ordered Ba1.5Sr0.5RhH5 [Pmm2]
functional: PET-OMat-S (machine-learned potential)
polycrystalline transverse sound velocity: 1.975 km s⁻¹
Debye temperature from elastic constants: 260.4 K

AuAsO4 [I-4], neutral As vacancy, 48-atom cell
functional: PBEsol
calculated gap between the highest occupied and lowest unoccupied levels: 0.158 eV